Computed values

InCdScO4 (11-20) [R3m], 3.5 Å film by LDA (remark: doubtful: it includes the strain energy of another functional's geometry) => surface formation energy 1.0 J/m^2